Compound	System	Functional	Remark	A_iso(¹¹⁵In) [MHz]	Smallest-magnitude eigenvalue of the In-115 hyperfine matrix [MHz]	Principal hyperfine parameter Aii of ¹¹⁵In (second largest in magnitude) [MHz]	Largest-magnitude eigenvalue of the In-115 hyperfine matrix [MHz]
a-InGaZnO₄ at a low density of 4.75 g/cm³	In atom (neighbours O at 2.09, 2.09, 2.13 and 2.13 Å; nearest metal Zn at 3.16 Å; 1.95 Å from the defect) at an O vacancy (charge +1; the missing O was bonded to 2 In and 1 Ga; nearest metals Ga at 1.7 Å, In at 2.0 Å, In at 2.3 Å, Ga at 3.3 Å and Zn at 3.8 Å)	LAK on r2SCAN geometries	not checked against measurements; a learned potential made the glass; the isotropic part lacks core polarization; this form is never the stable one in HSE06	1057	1009	1016	1147
amorphous In-Ga-Zn oxide (In:Ga:Zn = 2:1:2)	In atom (neighbours O at 2.11, 2.14, 2.15 and 2.30 Å; nearest metal Ga at 2.97 Å; 1.7 Å from the defect) with the most spin in its sphere at an O vacancy (charge +1; the missing O was bonded to 2 In and 1 Ga; nearest metals In at 1.7 Å, In at 2.1 Å, Ga at 2.1 Å, Ga at 3.2 Å and Zn at 3.4 Å)	HSE06 on r2SCAN geometries	not checked against measurements; a learned potential made the glass; it may ionize in a larger cell; this method's Ga and In couplings were 30 to 70% too small in two measured radicals; the isotropic part lacks core polarization; this form is never the stable one in HSE06	2674	2601	2608	2814